DFT results

Compound  Space group  Case  Functional  Remark  Electron affinity [eV]
W2S3Te  Pmc21, No. 26  freestanding sheet, 2 layers  r2SCAN+D3(BJ)  doubtful  3.3